DFT results

ZrS, (10-10) film, about 12 Å thick, with N for the outermost S
functional: GGA-PBEsol
average nearest-neighbor distance ⟨d_NN⟩: 2.468 Å
out-of-plane distance between the outermost atoms: 9.545 Å
substituent–host NN distance in the slab: 2.245 Å

InGaS3 [Cm], (010) surface, 7.7 Å film
functional: GGA-PBE
average nearest-neighbor distance ⟨d_NN⟩: 2.301 Å
slab thickness between the outermost nuclei: 7.548 Å
shortest nearest-neighbor distance: 2.206 Å

ZrNb₃C₄ [No. 166], (112̄0) face, t_film = 6.4 Å
functional: GGA-PBEsol
average nearest-neighbor distance ⟨d_NN⟩: 2.121 Å
slab thickness between the outermost nuclei: 4.759 Å
shortest nearest-neighbor distance: 2.061 Å

NbW₂CN₂ [No. 5], (100) face, t_film = 6.1 Å
functional: GGA-PBEsol
average nearest-neighbor distance ⟨d_NN⟩: 2.072 Å
slab thickness between the outermost nuclei: 4.894 Å
shortest nearest-neighbor distance: 2.024 Å

WMoO₆ [No. 6], nanosheet, N = 2 layers
functional: rev-vdW-DF2
average nearest-neighbor distance ⟨d_NN⟩: 1.787 Å
out-of-plane distance between the outermost atoms: 13.56 Å
mean interlayer d-spacing: 7.211 Å

tiemannite (HgSe), (110) face, t_film = 8.7 Å
functional: r²SCAN
average nearest-neighbor distance ⟨d_NN⟩: 2.600 Å
slab thickness between the outermost nuclei: 7.019 Å
shortest nearest-neighbor distance: 2.598 Å

InGaSb₂ [No. 8], (010) face, t_film = 11.6 Å
functional: GGA-PBE
average nearest-neighbor distance ⟨d_NN⟩: 2.918 Å
slab thickness between the outermost nuclei: 9.755 Å
shortest nearest-neighbor distance: 2.840 Å

VCo2Al [Fm-3m], (110) surface, 8.0 Å film
functional: GGA-PBEsol
average nearest-neighbor distance ⟨d_NN⟩: 2.357 Å
slab thickness between the outermost nuclei: 6.364 Å
shortest nearest-neighbor distance: 2.273 Å

MgCdTe2 [R3m], (11-20) surface, 13.9 Å film
functional: GGA-PBE
average nearest-neighbor distance ⟨d_NN⟩: 2.797 Å
slab thickness between the outermost nuclei: 12.12 Å
shortest nearest-neighbor distance: 2.757 Å

Nb3Te4 [P63/m], (0001) surface, 7.3 Å film
functional: GGA-PBE
average nearest-neighbor distance ⟨d_NN⟩: 2.727 Å
slab thickness between the outermost nuclei: 6.131 Å
shortest nearest-neighbor distance: 2.646 Å

MoSi2-type Ti₂Zn [No. 139], (001) face, t_film = 10.7 Å
functional: GGA-PBEsol
average nearest-neighbor distance ⟨d_NN⟩: 2.702 Å
slab thickness between the outermost nuclei: 8.706 Å
shortest nearest-neighbor distance: 2.674 Å

WMo2Si6 [C222], (001) surface, 19.7 Å film
functional: GGA-PBEsol
average nearest-neighbor distance ⟨d_NN⟩: 2.521 Å
slab thickness between the outermost nuclei: 17.63 Å
shortest nearest-neighbor distance: 2.431 Å

AuAl [No. 11], (010) face, t_film = 8.7 Å
functional: GGA-PBE
average nearest-neighbor distance ⟨d_NN⟩: 2.573 Å
slab thickness between the outermost nuclei: 6.808 Å
shortest nearest-neighbor distance: 2.530 Å

B2 CoFe, (110) face, t_film = 15.8 Å
functional: GGA-PBEsol
average nearest-neighbor distance ⟨d_NN⟩: 2.411 Å
slab thickness between the outermost nuclei: 13.99 Å
shortest nearest-neighbor distance: 2.339 Å

Pd₂GaSb [No. 31], (100) face, t_film = 7.4 Å
functional: GGA-PBEsol
average nearest-neighbor distance ⟨d_NN⟩: 2.517 Å
slab thickness between the outermost nuclei: 6.114 Å
shortest nearest-neighbor distance: 2.464 Å

V2RuCoGe2 [Pmn21], (100) surface, 3.8 Å film
functional: GGA-PBEsol
average nearest-neighbor distance ⟨d_NN⟩: 2.319 Å
slab thickness between the outermost nuclei: 2.947 Å
shortest nearest-neighbor distance: 2.250 Å